TASK on r2SCAN geometries predicts that Si (Fd-3m) with Be on 1.56% of the Si sites (7.7×10²⁰ cm⁻³) (periodic array of neutral dopants, at the undoped r2SCAN lattice, no spin-orbit coupling) (remark: not checked against measurements) has a number of mobile holes per impurity atom of 2. HSE06-D3(BJ)//r2SCAN+rVV10 gives the ligand transfer Cl* + Hhfac → hfac* + HCl, which hands hfac to the added Co atom (originally bonded to 4 Cl) on CoCl₂(101̄4) with a single CoCl₂ unit added (1.49 nm² surface cell) (remark: not checked against measurements) an E_ads before reaction (negative = bound) of -0.94 eV, an energy of reaction between the separated reactants and the separated products of -0.46 eV, a reaction energy before product desorption, relative to the separated reactants of -0.75 eV and an energy of the desorbed gaseous product relative to its adsorbed state of 0.28 eV. HSE06 ΔSCF on r2SCAN+rVV10 geometries predicts that a C atom (bonded to 3 H and C; one of 2 alike) of intact adsorbed iPrOH on GaN(101̄0) (clean surface) (adsorption density 1.01 nm⁻²) (remark: not checked against measurements; at best metastable, as a reacted form is lower) has a C 1s core-level shift (CLS) relative to C bonded to 3 H and C in gas-phase iPrOH, averaged over 2 such atoms of -0.65 eV. ωB97M-V/SMD//B3LYP-D4 gives the second intermediate in the aqueous cleavage of the Ge-N bond of GeF3-NH2 (a cluster model of the oxidised surface of a nitride of Ge) by H3PO4 (3 further explicit waters, etchant at 1 mol/L, associative path; at this point: adduct) a Wiberg bond index (WBI) for the Ge-N bond to the departing group of 0.53, a q_IAO(central Ge) of 1.81 e and a charge of the departing N atom in the intrinsic atomic orbital basis of -0.74 e. r2SCAN+rVV10 predicts that a gain peak (mostly the O-H stretch of OH bonded to Hf) in the infrared difference spectrum (after less before, reacting groups only, field normal to the surface, 20 cm-1 line width) of the step O-H* + O-Hf(OH)3* → (O)2Hf(OH)2* + H2O (earlier: HfCl4 binds at O-H and loses Cl as HCl, then H2O replaces the grafted group's Cl with OH, releasing HCl (three times)) on hydroxylated α-Al2O3(0001), with 15.3 bridging OH per nm² (1.4 nm² cell) (remark: such values missed their lab check in r2SCAN+rVV10; the product may have lower forms) has a harmonic vibrational frequency of 3853 cm-1. harmonic transition-state theory on RPBE//rev-vdW-DF2 predicts that CoH(PF₃)₄* dissociation to CoH(PF₃)₃* and PF₃* on the Si-terminated CoSi₂(111) surface at a precoverage of 6.1 Co nm⁻² (surface cell area 1.49 nm²) (remark: the program warned about an electronic state; no saddle, as the path falls straight to the products; may be too fast, as any rise to the separated fragments isn't counted; further bonds break past the saddle) has a log10 γ at 300 °C, γ = reaction probability per gas-surface collision of -17.5. r²SCAN gives volume diffusion of Sb in fcc Ir (remark: this method missed its lab check) an energy of substitutional Sb relative to the lowest-energy Sb configuration there of 0.00 eV and an energy of substitutional Sb paired with an Ir-site vacancy, relative to the lowest-energy Sb state there of 1.04 eV. r2SCAN molecular dynamics predicts that the recoil ejection of F from the surface of fluorinated monoclinic ZrO2(-111), with 18.0 F per nm² (kick along the outward normal to the F atom, which has 2 F-Zr bonds to the surface and lies 0.86 Å below the highest atom, 1.33 nm² cell at 0 K, one trajectory after a recoil of 8.146 eV) has a force pulling the F atom back toward the surface at 6.07 fs of 3.61 eV/Å, a force pulling the F atom back toward the surface at 12.95 fs of 3.44 eV/Å, a force pulling the F atom back toward the surface at 19.68 fs of 2.70 eV/Å, a force pulling the F atom back toward the surface at 29.31 fs of 1.81 eV/Å, a force pulling the F atom back toward the surface at 40.81 fs of 0.94 eV/Å and a force pulling the F atom back toward the surface at 53.88 fs of 0.41 eV/Å. HSE06 on r2SCAN geometries predicts that a Zn atom (neighbours O at 1.91, 1.92, 2.06 and 2.06 Å; nearest metal Ga at 2.86 Å; 6.32 Å from the defect) at an O vacancy holding one H (charge 0; as H on metal; the missing O was bonded to 2 Ga and 2 Zn; nearest metals Ga at 1.8 Å, Zn at 1.8 Å, Zn at 2.5 Å, Ga at 2.6 Å and Zn at 3.3 Å) in amorphous In-Ga-Zn oxide (In:Ga:Zn = 1:1:4) (remark: not checked against measurements; a learned potential made the glass; it may ionize in a larger cell; the isotropic part lacks core polarization; this form is never the stable one in HSE06) has a Fermi contact term a_iso for ⁶⁷Zn of 13.8 MHz, a smallest-magnitude ⁶⁷Zn A-tensor principal component of 13.3 MHz, a zinc-67 principal hyperfine parameter A of intermediate magnitude of 13.4 MHz and a largest-magnitude principal value of the ⁶⁷Zn hyperfine tensor of 14.7 MHz. rev-vdW-DF2 gives solid Cr(C14H24N)2 (C14H24N has SMILES Cc1c(C(C)(C)C)[n-]c(C(C)(C)C)c1C) (molecular crystal, space group P21/c, Z = 4 in the primitive cell) a ρ of 1.159 g/cm³ and a cell edge length parallel to the unique axis of 31.863 Å. transition-state theory with Eckart tunneling on PBE0-D3(BJ)//ωB97X-D3(BJ) predicts that the gas-phase protolysis Cu(acac)2 + HN(CH3)2 → Cu(N(CH3)2)(acac) + Hacac (Hacac: acetylacetone (enol), acac: acetylacetonate) (remark: the same calculation in ωB97M-V missed its lab check on rates) has a base-10 logarithm of the limiting high-pressure rate constant k∞ in cm³ molecule⁻¹ s⁻¹ at 100 °C of -23.8, a base-10 logarithm of the limiting high-pressure rate constant k∞ in cm³ molecule⁻¹ s⁻¹ at 200 °C of -21.7, a base-10 logarithm of the limiting high-pressure rate constant k∞ in cm³ molecule⁻¹ s⁻¹ at 300 °C of -20.3 and a base-10 logarithm of the limiting high-pressure rate constant k∞ in cm³ molecule⁻¹ s⁻¹ at 400 °C of -19.3. r²SCAN predicts that Hf₀.₂₅Zr₀.₇₅O₂, tetragonal, S.G. P42/nmc, 6.25% of cation sites occupied by Ti (cell and ions relaxed to zero stress, single Zr₂₃Hf₇Ti₂O₆₄ SQS cell) (remark: the same calculation in r2SCAN+rVV10 missed its lab check; the cell is held, and may deform if free) has an average clamped static dielectric constant of 64.3, a smallest principal static relative permittivity, strain-clamped of 18.4, an intermediate principal low-frequency dielectric constant at constant strain, ionic plus electronic of 77.2 and an ε_max^S (static, largest principal value) of 97.2.